| formula | system | functional | remark | result |
|---|---|---|---|---|
| beta-Si3N4 | Si-Si pair (SiN–SiN), charge -1, spin 1/2, on the N site with 3 Si at a mean 1.73 Å and the N site with 3 Si at a mean 1.73 Å, about C1 symmetry, nucleus: Si with 4 Si at 2.17 to 2.25 Å, part of the defect, 3.31 Å from the atom with the most spin | DD-PBE0 on HSE06 geometries | this charge is never the stable one; the isotropic part lacks core polarization | ²⁹Si isotropic hyperfine coupling constant 3.54 MHz; anisotropic ²⁹Si hyperfine constant b (A∥ = a + 2b) -0.34 MHz |
| cubic diamond (C) | Al-Sn pair (AlC–SnC), charge 0, spin 1/2, about Cs symmetry, nucleus: Sn with 6 C at 1.95 to 2.42 Å and 1 Al at 2.32 Å, part of the defect, 2.13 Å from the atom with the most spin | DFT-HSE06 | the isotropic part lacks core polarization | a_iso(¹¹⁹Sn) -339 MHz; ¹¹⁹Sn dipolar hyperfine coupling T (A∥ = a_iso + 2T) -31.3 MHz |
| Ir interstitial in a-HfAl2O5 | Fermi level in the centre of the gap | HSE06 on r²SCAN geometries | not checked against measurements; a learned potential made the glass | charge state with the lowest formation energy 1 e |
| Si(100)-(2×1), with one OH and one H on each dimer, and every OH on the same side of the row | reaction O-H* + O-SiH(NMe2)2* → (O)2SiH(NMe2)* + HNMe2 (later ligand exchange; following O-H* + SiH(NMe2)3 → O-SiH(NMe2)2* + HNMe2; the grafted Si is bonded to one O of the surface), 1.18 nm² cell | transition-state theory on HSE06-D3(BJ)//r²SCAN+rVV10 with a ωB97M-V cluster correction | r2SCAN+rVV10 missed its lab check on barriers; may be largely strain | lg(k/s⁻¹) for passage through the transition state at 100 °C -0.1; lg(k/s⁻¹) for passage through the transition state at 200 °C 2.7; lg(k/s⁻¹) for passage through the transition state at 300 °C 4.5; lg(k/s⁻¹) for passage through the transition state at 400 °C 5.8 |
| amorphous In2O3 | In atom (bonded to 6 O; 2.74 Å from the defect) at interstitial H (charge +1; as a hydroxyl; nearest metals In at 2.6 Å, In at 2.7 Å, In at 3.1 Å, In at 3.3 Å and In at 3.4 Å) | HSE06 on r²SCAN geometries | such values missed their lab check, which had only other elements; a learned potential made the glass; includes a lasting rearrangement of the glass | ¹¹⁵In quadrupolar coupling constant C_Q -279 MHz |
| a shorted capacitor of wurtzite ZnO (0001) between RuAl(110) electrodes | 8 cation planes thick, CsCl-type RuAl strained to fit the film, abrupt single-domain model, planes counted from the interface that the polarization points away from | r²SCAN+rVV10 | not checked against measurements; the electrode is strained by up to 6.2%; an electrode reconstructed | DOS at the Fermi level in cation layer 1 0.030 per eV per cation; DOS at the Fermi level in cation layer 2 0.0038 per eV per cation; DOS at the Fermi level in cation layer 3 0.0019 per eV per cation; DOS at the Fermi level in cation layer 4 0.0013 per eV per cation; DOS at the Fermi level in cation layer 5 0.00085 per eV per cation; DOS at the Fermi level in cation layer 6 0.0017 per eV per cation |
| RuF5/H2 thermal ALD process for Ru on Ru(0001) | doses: 10 Pa for 2 s then 100 Pa for 10 s, with 5 s purges | a mean-field microkinetic model on rev-vdW-DF2 (worse than guessing on published processes) | this model missed its lab check; by-products leave only because the model's crowding weakens their binding; the window has gaps; near this end, the outcome rests on a by-product's vapour pressure, which is very unsure | minimum ALD-window substrate temperature (50–400 °C scanned) 100 °C |
| non-crystalline In–Ga–Zn oxide with [In]:[Ga]:[Zn] = 2:3:1 | Ga atom (bonded to 4 O; to 5 O without the defect; 3.05 Å from the defect) at an O vacancy holding one H (charge -1; as H on metal; the missing O was bonded to 1 In and 2 Ga; nearest metals Ga at 1.7 Å, In at 1.8 Å, Ga at 2.1 Å, Ga at 3.0 Å and Ga at 3.5 Å) | DFT-r2SCAN | not checked against measurements; a learned potential made the glass; the structure isn't a minimum in HSE06; metals trap two of the electrons, and in HSE06 such forms are almost never as stable as charge +1; includes a lasting rearrangement of the glass; without the cell's charged background, about 0.2 eV higher per unit of positive charge; with the core hole its sign may differ | initial-state gallium 1s core-electron binding energy minus its mean value in the film without defects 0.36 eV; initial-state chemical shift of the Ga 1s XPS binding energy from the same atom's defect-free value 0.03 eV |